Calculated properties

tetragonal Ba4Hf3O10 (I4/mmm, no. 139), at 8 GPa
functional: HSE06+BSE
binding energy E_bind of the lowest momentum-direct exciton: 0.452 eV
first bright exciton energy EX: 4.865 eV
n at 589 nm including e–h interaction: 2.127

rhombohedral NaAlHfPbO6 (R3, no. 146)
functional: G0W0+BSE
binding energy E_bind of the lowest momentum-direct exciton: 0.568 eV
first bright exciton energy EX: 3.551 eV
n at 589 nm including e–h interaction: 2.145

rhombohedral K2TaNbO6 (R3, no. 146)
functional: HSE06+BSE
binding energy E_bind of the lowest momentum-direct exciton: 1.617 eV
first bright exciton energy EX: 4.392 eV
n at 589 nm including e–h interaction: 2.023
lab value: KTa0.5Nb0.5O3 (alloy): refractive index 2.275 (film, at 488 nm)

orthorhombic BN (Fmm2, no. 42), at 0.5 GPa
functional: G0W0+BSE
binding energy E_bind of the lowest momentum-direct exciton: 0.719 eV
first bright exciton energy EX: 5.882 eV
n at 589 nm including e–h interaction: 2.103
lab value: BN (hBN, P63/mmc) at ambient pressure: exciton binding energy 149 meV, or 0.149 eV (single crystal, optical absorption and cathodoluminescence); BN (zincblende, F-43m) at ambient pressure: refractive index 2.1 (300 K)